Simulation summary

Crystal; Symmetry; Case; Method; Remark; Result
C3Ge2Si; P3m1; -; r2SCAN+rVV10; -; calculated lowest direct bandgap 3.617 eV
CdZn4S3Te2; R3m; -; Stillinger-Weber (force field); -; "modulus of rigidity (Hill average) 35.94 GPa; VRH Young's modulus 95.22 GPa; stiffness matrix element C11 161.3 GPa; stiffness matrix element C12 76.51 GPa; stiffness matrix element C13 56.71 GPa; stiffness matrix element C33 124.9 GPa"
BeCdO2; I-42d; at 12 GPa; r2SCAN; -; atomic volume 9.6 A^3/atom
Nb2Ti2CN; Pm; -; WC; doubtful: it includes the strain energy of another functional's geometry; E_form -1.03 eV atom⁻¹
Mg4S2SeTe; I-42m; -; HSE06; -; calculated lowest direct bandgap 3.177 eV
La5YAu4In2; I4mm; -; optB86b-vdW; doubtful: the average over energy may be far from the value at the Fermi level itself, and can even change the other way; electronic DOS in a window of about ±0.4 eV centered on the Fermi energy 0.927 states/eV per atom
Sn3SiGe4; Cm; -1.5% uniaxial strain along [001]; HSE06; -; calculated bandgap energy 0.00 eV
La3YO4Br2I2; I4mm; -; HSE06+D3(BJ); -; E_form -3.25 eV atom⁻¹
PdRh2Pt; I-4m2; -; r2SCAN+SOC; -; E_form 0.02 eV atom⁻¹
ZrCoNiSi2; I-4m2; -1% uniaxial strain along [001]; PBEsol; without LO-TO splitting; highest-frequency Γ mode without LO–TO splitting 508 cm⁻¹
Ca2Pb3O8; C2/m; at 5 GPa; r2SCAN; -; static k value 10.4
RbNaLiSb; R3m; -; PET-OMat-S (machine-learned potential); -; "stiffness matrix element C44 3.24 GPa; Hill-averaged Poisson ratio 0.246; longitudinal wave speed c_L in a polycrystal 2.867 km s⁻¹; aggregate shear-wave velocity V_S 1.663 km s⁻¹; Debye temperature from elastic constants 166.0 K"
In3Au4Zn; P4/mmm; -; r2SCAN; -; atomic volume 19.2 A^3/atom
Ba2AlNbO6 (barium aluminum niobate); Fm-3m; -; PET-OMAD-S (machine-learned potential); -; "Hill-averaged Poisson ratio 0.255; longitudinal wave speed c_L in a polycrystal 6.714 km s⁻¹; aggregate shear-wave velocity V_S 3.852 km s⁻¹; Debye temperature from elastic constants 548.1 K"
YPdZnGe2; I-4m2; -; LDA; -; electronic DOS in a window of about ±0.2 eV centered on the Fermi energy 0.198 states/eV per atom
Cu2CdSnSe2S2; Fmm2; -; r2SCAN+D3(BJ)+SOC; -; formation energy referenced to the I-42m phases of Cu2CdSnSe4 and Cu2CdSnS4 5.128 meV/atom
In2GaN3; P-3m1; +2% biaxial strain in the (0001) plane, other dimensions held; PET-OMat-S+D3(BJ) (machine-learned potential); -; "strain energy per atom 12.71 meV/atom; average in-plane stress (σ_xx + σ_yy)/2 (tensile > 0) 8.300 GPa"
BeMg3SeTeS2; Cm; +0.8% uniaxial strain along [010]; HSE06; -; calculated lowest direct bandgap 3.464 eV
Mg6S5Se; C2/m; -; LDA; doubtful: it includes the strain energy of another functional's geometry; E_form -1.54 eV atom⁻¹
Na2AgCl3; I4/mmm; -; PBEsol; -; atomic volume 21.2 A^3/atom
CuSiO3 (copper metasilicate); Pmma; +1.5% uniaxial strain along [010]; LDA+U; not the ground state; magnetic moment 0.20 μB per atom
NOClF4; I4cm; at 3 GPa; r2SCAN+D3(BJ)-ATM; -; calculated bandgap energy 2.54 eV
Ni2Co3Pd; P-6m2; -1.5% biaxial strain in the (11-20) plane, other dimensions held; EAM (force field); -; "strain energy per atom 6.564 meV/atom; average in-plane stress (σ_xx + σ_yy)/2 (tensile > 0) -6.131 GPa"
GaAl2PAs2; I-4m2; +2% uniaxial strain along [001]; DD-r2SCANH; -; calculated lowest direct bandgap 2.343 eV